Computed values

transition-state theory on rev-vdW-DF2//r²SCAN+rVV10 (no better than guessing on published processes) run on bare Si(100), with buckled dimers (p(2×2)) versus amorphous Si3N4 with 4.3 NH2 and 4.3 NH per nm², initial uptake of Si2H6 with no inhibitor, precursor pressure at the surface 10 Pa (remark: this method missed its lab check on sticking probabilities; first steps on ideal surfaces, not a film's selectivity; one patch of a glass that a learned potential made; the slab has a lower form; this approach missed its lab check on selectivity; uptake on Si3N4 may be too low) finished: log10 of the uptake rate on bare Si over that on Si3N4 (400 °C) = 7.7